DFT results

Task: estimate the HSE06 result for interstitial H in amorphous In-Ga-Sn oxide (In:Ga:Sn = 4:1:1) (mean over samples) (remark: a learned potential made the glass; not checked against measurements; the RPA puts such levels lower in energy; some of its traps are shallow in r2SCAN, and may ionise in a larger cell).
Answer: transition level below conduction band (+1/-1, between each charge's most stable site) -0.83 eV